Computed values

* bixbyite In₂O₃, gallium substituting for indium complexed with molybdenum substituting for indium, charge +1, spin 1, on the In site with 6 O at a mean 2.18 Å and the In site with 6 O at a mean 2.19 Å, about C1 symmetry, nucleus: Mo with 6 O at 2.00 to 2.17 Å, part of the defect and with the most spin: HSE06 (remark: transition-metal guests' couplings missed their lab check; the orbital term is left out, and may be large) principal ⁹⁵Mo hyperfine value (smallest in size) 63.6 MHz, principal ⁹⁵Mo hyperfine value (middle in size) 88.5 MHz, principal ⁹⁵Mo hyperfine value (largest in size) 100 MHz, core-polarization part of the isotropic ⁹⁵Mo hyperfine coupling 18.0 MHz